Compound, Symmetry, System, Method, Remark, Result
post-reaction complex of the ligand exchange MoO2I2 + Zn(C2H5)2 → MoO2(C2H5)I + Zn(C2H5)I in the gas phase, -, 2S+1 = 1, PW6B95-D3(BJ)//ωB97X-D3(BJ), not checked against measurements, "enthalpy minus the summed enthalpies of the isolated reactants, all at 298 K -103.7 kJ mol⁻¹"
SiH2 on Mo(111), -, -, RPBE//rev-vdW-DF2, the same calculation in rev-vdW-DF2 missed its lab check, formation energy w.r.t. SiH4(g) + H2(g) -1.82 eV
alpha-alumina, -, "Fe interstitial defect, defects of charge +2 at 1×10²⁰ cm⁻³, no scattering by free electrons or holes, mean over crystal directions", r²SCAN + T-matrix and Boltzmann transport, this method missed its lab check on dopants that give free carriers; the defect's scattering is probably a little low, lattice thermal conductivity κ_L at 200 K 53.1 W/mK; lattice thermal conductivity κ_L at 400 K 22.8 W/mK; lattice thermal conductivity κ_L at 600 K 15.3 W/mK
a-InGaO (In:Ga = 1:5), -, "O atom (neighbours Ga at 1.81 Å (which has 5 O), Ga at 1.89 Å (3 O), Ga at 2.09 Å (5 O); 3.28 Å from the defect) at an O vacancy holding one H (charge 0; as H on metal; the missing O was bonded to 3 Ga; nearest metals Ga at 1.9 Å, Ga at 1.9 Å, Ga at 2.0 Å, Ga at 3.1 Å and Ga at 3.6 Å)", DFT-r2SCAN, a learned potential made the glass; this form is never the stable one in HSE06, s-orbital spin population in the atom's PAW sphere 0.003 electrons; p-projected spin density integrated over the atomic PAW sphere 0.046 electrons
gas-phase dissociative electron attachment e⁻ + TiEtCl → TiCl⁻ + C2H5, -, -, r²SCAN-D4//ωB97X-D3(BJ), not checked against measurements, thermodynamic threshold energy at 0 K 1.54 eV
low-density amorphous InGaZnO4 (5.24 g/cm³), -, "In atom (neighbours O at 2.05, 2.17, 2.18, 2.19, 2.29 and 2.60 Å; nearest metal Zn at 3.14 Å; 4.47 Å from the defect) at an O vacancy (charge +1; the missing O was bonded to 2 Ga and 1 Zn; nearest metals Ga at 1.8 Å, Ga at 1.8 Å, Zn at 2.2 Å, Ga at 3.2 Å and In at 3.4 Å)", DFT-r2SCAN, not checked against measurements; a learned potential made the glass; this method's Ga and In couplings were 30 to 70% too small in two measured radicals; the isotropic part lacks core polarization; this form is never the stable one in HSE06, isotropic ¹¹⁵In HFCC 93.3 MHz; smallest-magnitude principal value of the ¹¹⁵In hyperfine tensor 90.8 MHz; intermediate-magnitude principal value of the ¹¹⁵In hyperfine tensor 91.0 MHz; A_max(¹¹⁵In) (hyperfine principal value of largest magnitude) 98.0 MHz
aqueous cleavage of the Si-O bond of Si(OH)2-O in the ring Si(OH)2O(SiH2O)2 (a cluster model of strained SiO2) by water, -, "neat H₂O, associative path, 3 added explicit H₂O", ωB97M-V/C-PCM//B3LYP-D4, this method missed its lab check, largest free energy barrier at 25 °C measured from the reactants or any preceding minimum 88.5 kJ mol⁻¹; log10 of the Eyring rate constant per bond (s⁻¹) in pure water at 25 °C -2.7
pristine Cu(111) after an uptake of 1.5 F atoms nm⁻², -, "recoil ejection of F from the surface, 0.66 nm² slab at 0 K, outermost F with 3 bonds to substrate Cu, launched at 4.365 eV along the outward normal, single run", r²SCAN molecular dynamics, "may be off, as the trajectory didn't conserve energy well; the fragment may still share charge with the slab where its flight was stopped", attractive force drawing F back to the surface after 8.25 fs 2.03 eV/Å; attractive force drawing F back to the surface after 17.72 fs 2.00 eV/Å; attractive force drawing F back to the surface after 27.1 fs 1.42 eV/Å; attractive force drawing F back to the surface after 40.57 fs 0.60 eV/Å
"(Sc, Ta) co-doped monoclinic ZrO2 (P21/c) with 12.5% Sc and 12.5% Ta on the cation sites", -, "no applied stress, one SQS realization with cell contents Zr24Sc4Ta4O64", r²SCAN+rVV10, -, mean Born charge of scandium 4.00 e; mean Born charge of zirconium 5.31 e; mean Born charge of tantalum 6.31 e; mean Born charge of oxygen -2.64 e
amorphous In-Ga-Zn-O (In:Ga:Zn = 2:1:1), -, "O atom (neighbours Ga at 2.03 Å (which has 5 O), In at 2.03 Å (4 O), In at 2.14 Å (5 O), In at 2.39 Å (7 O); 2.75 Å from the defect) at an O vacancy (charge +2; the missing O was bonded to 3 In and 1 Zn; nearest metals In at 2.4 Å, Zn at 2.5 Å, In at 2.6 Å, In at 2.6 Å and In at 3.4 Å)", HSE06 on r²SCAN geometries, such values missed their lab check; a learned potential made the glass, ¹⁷O quadrupole coupling C_Q (eQV_zz/h) 3.70 MHz; η_Q 0.29
gaseous BH(OMe), -, name: hydrido(methoxo)boron, B2GP-PLYP-D3(BJ)//ωB97X-D3(BJ), not checked against measurements, IE_v 7.92 eV; adiabatic ionisation potential (AIP) 6.27 eV; electron affinity E(optimized neutral) − E(optimized anion) -0.02 eV; VDE of the anion 0.25 eV
elementary step C2H2* → 2CH* on HfN(100) (Hf/N-terminated), -, -, harmonic transition-state theory on optB88-vdW//rev-vdW-DF2, the same calculation in rev-vdW-DF2 missed its lab check on barriers; the program warned about an electronic state, "lg(k_fwd/s⁻¹) at 200 °C -15.3; lg(k_fwd/s⁻¹) at 300 °C -10.5; lg(k_fwd/s⁻¹) at 400 °C -7.0; 300 °C reverse rate constant per site at unit coverages, log10(k/s⁻¹) 4.6; log10 γ at 300 °C, γ = reaction probability per gas-surface collision -9.8"
bare monoclinic HfO2(001), -, "Cl atom (bonded to 2 Hf of the surface) of reacted TiCl4 (split into Cl3Ti (on Hf and O) and Cl (on Hf)), coverage 0.95 per nm²", r²SCAN on r²SCAN+rVV10 geometries, "the surface is metastable, as it has a lower form; other products may be lower", "ground-state QTAIM charge of Cl -0.66 e; Bader charge on Cl in the core-hole state, including the charge of the hole 0.04 e; ΔN_Bader of the adsorbate (core-hole state minus ground state, overestimates charge transfer) 0.22"
amorphous SiO2 with 4.1 OH per nm², -, "reaction [CH2O3S]H* + RuO4 → [CH2O3S]ORuO2(OH)* at a full inhibitor layer of methanesulfonic acid (bound by MeSO3H + OH* → CH3SO3* + H2O; 3.4 per nm²), 1.45 nm² cell", HSE06-D3(BJ)//r²SCAN+rVV10, not checked against measurements; one patch of a glass that a learned potential made; the slab has a lower form, "ΔE, separated reactants → adsorbed products -1.91 eV"
"SiMe2Cl2 adsorbed on Ru(0001), with a quarter layer of O in hcp hollows (2×2)", -, "non-dissociative adsorption, θ = 0.99 nm⁻²", vdW-DF2, "not checked against measurements; at best metastable, as a reacted form is lower in r2SCAN+rVV10", ΔE_ads (negative means binding) -0.62 eV
amorphous In-Ga-Zn-O (In:Ga:Zn = 4:2:3), -, "14 non-hydroxyl O atoms (those within 4 Å of the defect) at interstitial H (charge -1; as a hydroxyl; nearest metals Ga at 2.4 Å, Zn at 2.6 Å, Zn at 2.8 Å, In at 2.9 Å and Ga at 3.0 Å)", DFT-r2SCAN, "not checked against measurements; a learned potential made the glass; metals trap two of the electrons, and in HSE06 such forms are almost never as stable as charge +1; without the cell's charged background, about 0.2 eV higher per unit of positive charge", average initial-state O 1s BE shift vs. the same atoms in the defect-free cell 0.02 eV
decomposition of adsorbed SiCl3N(C(CH3)(NCH3))(CH3) to adsorbed Me-amd and SiCl3 on Ni-terminated δ-phase Ni2Si(100) (lattice parameters b < a < c), -, "Me-amd: N,N'-dimethylacetamidinate", rev-vdW-DF2, this method missed its lab check; DFT didn't follow the whole path; further bonds break past the saddle, transition-state energy relative to the gas-phase reactant -1.11 eV
Sc3P, Pnma, "structure optimized with r2SCAN, axes chosen so that b > a > c", LAK, -, "ballistic-limit conductance per cross-sectional area, current crossing the (111) plane 0.113 ×10¹⁵ S/m²"
clean Si(100)-p(2×2) surface with asymmetric dimers, -, "surface Si atom (bonded to 3 Si, and to Si of the adsorbate; 0.3 Å below the adsorbate-free surface's top heavy atom) beside reacted SiH3(NiPr2) (split into C6H16NSi (on Si) and H (on Si)), surface coverage 0.85 nm⁻²", PBEsol ΔSCF on r²SCAN+rVV10 geometries, "its lab check passed, but had no case like this; other products may be lower", binding energy E_b of the silicon 2p3/2 level with respect to the vacuum level of the surface without adsorbates (calibrated to one measured line) 104.55 eV; Si 2p3/2 CLS relative to the substrate component 0.21 eV
gas-phase reaction Si(CH3)2(N(CH3)2)2 + cyclo[OSiH2OSiH2] → Si(CH3)2(N(CH3)2)(OSiH2OSiH2N(CH3)2), -, second reactant: a molecular model of a siloxane ring of two Si; surface modeled: silica, ωB97M-V//ωB97X-D3(BJ), not checked against measurements, "ΔH‡ (298 K, singlet path, vs. separated reactants) 2.4 kJ mol⁻¹"
gas-phase dissociative electron attachment e⁻ + AlMe3(NCMe) → AlMe3⁻ + MeCN, -, NCMe: acetonitrile, CCSD(T)//ωB97X-D3(BJ), not checked against measurements, thermodynamic threshold energy at 0 K 0.76 eV
the gas-phase reaction ReCl4 → ReCl3 + Cl, -, -, ωB97M(2)//PBE0-D3(BJ), a ground state's spin is unsure, BDE at 298 K 315.7 kJ mol⁻¹
amorphous In-Ga-Zn-O (In:Ga:Zn = 3:1:1), -, "In atom (bonded to 5 O; 3.41 Å from the defect) at interstitial H (charge +1; as a hydroxyl; nearest metals In at 2.4 Å, In at 2.8 Å, Zn at 2.8 Å, In at 2.8 Å and In at 2.9 Å)", DFT-r2SCAN, "not checked against measurements; a learned potential made the glass; without the cell's charged background, about 0.2 eV higher per unit of positive charge; with the core hole its sign may differ", initial-state In 1s core-level binding energy shift relative to the In average in the defect-free film 0.12 eV; defect-induced initial-state shift in the In 1s binding energy of the same atom 0.01 eV
clean TiSi2(001) with the C54 structure, -, "reaction [C4H7O]* + Ru(tmm)(CO)3 → [C4H7O]Ru(tmm)(CO)2* + CO (Ru(tmm)(CO)3 = tricarbonyl(trimethylenemethane)ruthenium) at a full inhibitor layer of butanal (bound by butanal → C4H7O* + H*; 3.8 per nm²), less one molecule per cell,, 1.57 nm² supercell", r²SCAN+rVV10, a spectator ligand has slipped on or left its metal; the slab has a lower form, Ru–O distance of the forming or breaking bond in the activated complex 3.00 Å; Ru–C distance of the forming or breaking bond in the activated complex 2.73 Å